| crystal | case | functional | remark | result |
|---|---|---|---|---|
| baddeleyite-type hafnium oxide | (Si_{Hf} + W_{Hf}) complex, charge 0, spin 1, about C1 symmetry, nucleus: O with 1 W at 2.05 Å and 2 Hf at 2.07 to 2.13 Å, 2.05 Å from the atom with the most spin | r2SCAN on HSE06 geometries | - | ¹⁷O quadrupole coupling constant -2.70 MHz; spin density integrated over the atom's Voronoi cell 0.060 electrons |
| α-alumina | (Y_{Al} + Zr_{Al}) complex, charge 0, spin 1/2, about C3 symmetry, nucleus: O with 3 Al at 1.83 to 1.98 Å and 1 Zr at 2.05 Å, 2.05 Å from the atom with the most spin, mean of 3 alike | r2SCAN on HSE06 geometries | the sign means little, as η is near 1 | ¹⁷O quadrupole coupling constant 2.61 MHz |